Calculated properties

1. ZrGeO₄ [P4/nbm], +2% biaxial strain in the (001) plane: r²SCAN CBM effective mass 1.63 m_0